Calculated properties

With r²SCAN+rVV10, we obtain for the yttrium iridium antimonide Y6IrSb2 (space group P-62m, no. 189) a nearest neighbours (Y–Ir) of 2.87 Å and a nearest neighbours (Y–Sb) of 3.19 Å. Calculations on the zinc indium telluride ZnIn2Te4 (space group I-4, no. 82) with r²SCAN+rVV10 yield an elastic constant (C16) of 0.3 GPa. With DFT (r2SCAN), we obtain for FrLi5(BO3)2 (space group C2/c, no. 15) an electron effective mass of 0.51 electron masses. Calculations on Y6AuZn5 (space group Cmmm) with DFT (r2SCAN) yield an absorption of a small sphere in water (400 to 700 nm) of 17 μm²/μm³ and an absorption of a small sphere in water (700 to 1350 nm) of 7.5 μm²/μm³. With DFT (r2SCAN), we obtain for LaCo2AsN (space group Cmcm) a shear modulus of 75.7 GPa, a Young's modulus of 192 GPa, a Poisson ratio of 0.27, a density of 7.85 g/cm³, a hydrostatic bulk modulus of 138 GPa and a universal anisotropy index of 0.31. Calculations on Sr2ScNpS6 (space group P21/c) with DFT (r2SCAN) yield a mean Bader basin volume (Sr) of 19.0 Å³, a mean Bader basin volume (Sc) of 10.2 Å³, a mean Bader basin volume (Np) of 17.9 Å³ and a mean Bader basin volume (S) of 29.8 Å³. Calculations on CsNiAsO4 (space group R-3, no. 148) with r²SCAN+U yield an electron mass (in the ab plane) of 0.41 m_e and an electron mass (along c) of 0.52 m_e. Calculations on the Ba-Mg-Au compound BaMg10Au2 (space group Fmmm, no. 69) with DFT (r2SCAN) yield a mean Bader basin volume (Ba) of 30.0 Å³, a mean Bader basin volume (Mg) of 16.2 Å³ and a mean Bader basin volume (Au) of 44.8 Å³. With DFT (r2SCAN), we obtain for CrMnRh6 (space group P4/mmm) a nearest neighbours (Rh–Rh) of 2.66 Å, a nearest neighbours (Cr–Rh) of 2.67 Å and a nearest neighbours (Mn–Rh) of 2.68 Å. Calculations on AcMgTlH (space group P4/nmm) with DFT (r2SCAN) yield a nearest neighbours (Ac–H) of 2.62 Å and a nearest neighbours (Mg–Tl) of 2.95 Å. With DFT (r2SCAN), we obtain for the Sc-Fe-Zn compound Sc3FeZn2 (space group P4/mmm, no. 123) a states at the Fermi level per eV per atom of its element (Sc 3d) of 0.85, a states at the Fermi level per eV per atom of its element (Fe 3d) of 1.65 and a states at the Fermi level per eV per atom of its element (Zn 3d) of 0.015. With r²SCAN+rVV10, we obtain for the Sr-Ag-Sn-Bi compound Sr2Ag4SnBi3 (space group P-4m2, no. 115) a mean Bader charge (Sr) of 1.44 e, a mean Bader charge (Ag) of -0.32 e, a mean Bader charge (Sn) of -0.12 e and a mean Bader charge (Bi) of -0.49 e.